DFT results

compound	symmetry	case	method	result
CoPt3Cu2	P3m1	-4.5% biaxial strain in the (11-20) plane	EAM (force field)	energy relative to the unstrained cell 44.78 meV/atom; mean in-plane stress, positive in tension -12.03 GPa
YAlO3 (yttrium orthoaluminate)	R32, no. 155	-1.2% uniaxial strain parallel to [1-100]	PBEsol	energy relative to the unstrained cell 1.164 meV/atom; uniaxial stress, positive in tension -2.779 GPa
In1 Li1 O1	P4/mmm, no. 123	+3% equibiaxial strain in (110)	PET-OMAD-S (machine-learned potential)	energy relative to the unstrained cell 9.939 meV/atom; mean in-plane stress, positive in tension 3.790 GPa
As1 Ga8 P7	F-43m, no. 216	+1.5% equibiaxial strain in (111)	GFN1-xTB (tight binding)	energy relative to the unstrained cell 4.430 meV/atom; mean in-plane stress, positive in tension 2.060 GPa
MgCd2ZnO4	Pm	+1% uniaxial strain along [001]	MACE-MPA-0 (machine-learned potential)	energy relative to the unstrained cell 0.394 meV/atom; uniaxial stress, positive in tension 0.888 GPa
Ag2Cu2Al	I4mm	-1.6% biaxial strain in the (001) plane	SevenNet-0 (machine-learned potential)	energy relative to the unstrained cell 0.740 meV/atom; mean in-plane stress, positive in tension -0.487 GPa
Nb1 O6 Zr2	P-3m1, no. 164	+2% equibiaxial strain in (0001)	PET-OMAD-S (machine-learned potential)	energy relative to the unstrained cell 6.971 meV/atom; mean in-plane stress, positive in tension 5.260 GPa
Cd2 Mo1 O8 W1	P2, no. 3	+2.4% uniaxial deformation along [001], cell otherwise fixed	PBE+rVV10L	energy relative to the unstrained cell 4.462 meV/atom; uniaxial stress, positive in tension 4.885 GPa
Hg2 S1 Se1	P3m1, no. 156	(0001) in-plane biaxial strain of -3%, no out-of-plane cell relaxation	WC	energy relative to the unstrained cell 20.11 meV/atom; mean in-plane stress, positive in tension -4.074 GPa
Al1 As2 Ga3 P2	Cm, no. 8	+1.5% uniaxial deformation along [001], cell otherwise fixed	PBE	energy relative to the unstrained cell 2.094 meV/atom; uniaxial stress, positive in tension 1.991 GPa
Cd4 S1 Se1 Te2	Pm, no. 6	-1.2% equibiaxial strain in (001)	r²SCAN	energy relative to the unstrained cell 2.125 meV/atom; mean in-plane stress, positive in tension -0.798 GPa
ZnTe (zinc telluride)	-	-0.5% equibiaxial strain in (001)	PBE+D3	energy relative to the unstrained cell 0.274 meV/atom; mean in-plane stress, positive in tension -0.321 GPa